Simulation summary

Within HSE06-D3(BJ)//r²SCAN+rVV10, the etch step (*N)2(*NH)SiF + HF(g) + HF(g) → (*N)(*NH)SiF2 + *NH + HF(g) (HF breaking the Si-N back bond (to *N), with a second HF as the proton's relay) on β-Si3N4(0001) with a mixed termination of 6.0 NH and 6.0 F per nm² (lateral cell size: 1.50 nm²) (remark: not checked against measurements) is found to have a combined adsorption energy E_ads of both molecules in the pre-reaction complex (negative if favourable) of -0.63 eV.